Calculated properties

Within r²SCAN, orthorhombic Y3Ni3Ga8 in Immm, no. 71 is found to have a modulus of rigidity (G) of 69 GPa and an E-modulus of 168 GPa.